formula & case & method & remark & surface-normal component of the infrared intensity per cell [km/mol] \\
\hline
α-cristobalite SiO$_{2}$(101) surface with 4.9 single silanol groups per nm² & band of the C-C stretch of CH2 bonded to C and Si (mixed with the rock of CH3 bonded to C; C-C stretch of CH3 bonded to C; the lower in wavenumber of 2 such; one mode per cell) at the reacting site after the step O-H* + Si(nPr)(OMe)3 → O-Si(nPr)(OMe)2* + MeOH, cell area 1.6 nm² & PBEsol & not checked against measurements; the product may have lower forms & 0.0 \\
bare Si(001)-2×1 & band of the scissor of AsH2 bonded to Si (one mode per cell) at the reacting site after the step AsH3(g) → AsH2* + H* (at the two atoms of one dimer (bare Si and bare Ge)), cell area 2.4 nm² & r2SCAN+rVV10 & not checked against measurements; this method's intensities are noisy on Si and Ge, and weak ones by twofold or more; the product may have lower forms & 0.7 \\